First-principles data

GGA-PBEsol predicts that hexagonal Ni3Sn (remark: doubtful) has a density of states within about 0.2 eV of the Fermi level of 0.587 states/eV per atom.
SevenNet-0 (machine-learned potential) gives KAgHN [R3m, rhombohedral] a volume of 16.9 Å³ per atom.
HSE predicts that the (11-20) surface of ilmenite-type MgSnO3 [R-3] (10.6 Å film) has an ionization energy of 7.91 eV.
GGA-PBEsol predicts that AgCuIn4 [I422] (remark: without LO-TO splitting) has a highest zone-center phonon of 196 cm⁻¹.
PET-MAD-S 1.6 (machine-learned potential) predicts that a Si_{i} (q = 0) center in ordered Ge0.5Si0.5O2 [C2221, orthorhombic] (24 atoms per supercell, pure elements as reference) has a formation energy of 3.20 eV.
GGA-PBEsol predicts that TaNbCN [P3m1] has a density of states within about 0.4 eV of the Fermi level of 0.562 states/eV per atom.
r²SCAN+D3(BJ) predicts that the (100) facet of rutile SnO2 (9.7 Å thick) has a surface energy of 1.66 J/m².
r²SCAN gives a (100) slab of vanadium oxide VO2 (ca. 9 Å thick, outermost oxygen exchanged for selenium) a work function of 5.48 eV.
GGA-PBE predicts that the (110) facet of niobium vanadium carbide Nb4V2C3 [C2/m, monoclinic] (12.0 Å thick) has a mean distance to the nearest neighbour of 2.085 Å, a distance between the film's outermost nuclei of 11.34 Å and a shortest distance between two atoms of 1.982 Å.
GGA-PBEsol gives a Cd_{Na} (q = 0) center in sodium cadmium antimonide NaCdSb [Pnma, orthorhombic] (24 atoms per supercell, pure elements as reference) a formation energy of 1.48 eV.
GGA-PBE predicts that the (110) facet of NaCl-type BaTe (4.9 Å thick) has a calculated band gap of 2.98 eV.
r²SCAN+D3(BJ) predicts that a sheet of BiSbS3 [Cm] (1 layer) has a cleavage energy of 0.27 J/m².